Computed values

formula, space group, case, functional, remark, result
zircon-type hafnium orthosilicate, -, "O-vacancy-assisted migration of O-site F, q = +3", RPA+ on r²SCAN's orbitals, "The guest and the vacancy have formal charges of one sign, so they may repel, and be kept together only by the definition; The r2SCAN search in 324 sites also met a path whose top is at only about 1.7 eV; this method missed its lab check", E_m (3D) 2.39 eV
bixbyite scandium(III) oxide, Ia-3, "migration of the Ru interstitial, q = +2", r2SCAN meta-GGA, "At the highest saddle the closed shell isn't the lowest electronic state; If the spin changes on the way, to 2 unpaired electrons, the barrier in r2SCAN could be as low as 3.01 eV; If the spin changes on the way, to 2 unpaired electrons, the barrier in HSE06 could be as low as 3.08 eV", E_m (3D) 3.60 eV
Mg6PdO8, Fm-3m, "Mg vacancy diffusion, ion charge: 2, path: the easiest", r²SCAN on a learned potential's paths, -, E_m 0.91 eV
MgO, Fm-3m, "Pt migration by the interstitial mechanism, rock-salt, charge 0", HSE06 hybrid DFT, -, E_m (3D) 0.89 eV